1. tetragonal AlInAs$_2$(100) [zincblende (110)]/tetragonal AlInP$_2$(100) [zincblende (110)]: r2SCAN+rVV10 (remark: not checked against measurements) valence offset (film less substrate) 0.50 eV, conduction offset (film less substrate) -0.17 eV
2. tetragonal MgF$_2$(110)/antifluorite K$_2$S(110): r2SCAN+rVV10 with HSE06 band edges valence offset (film less substrate) -5.06 eV, conduction offset (film less substrate) 1.21 eV
3. interface between Nb$_5$Si$_3$ and AlN(0001): r2SCAN with HSE06 band edges (remark: this method failed its lab check) electron barrier 2.56 eV, hole barrier 3.04 eV
4. Si$_{0.6}$P$_{0.4}$O$_{2.2}$/single-layer WS$_2$ gate stack: r2SCAN meta-GGA (remark: a learned potential made the glass; this method failed its lab check) insulator density 2.073 g/cm³, insulator's optical permittivity 2.036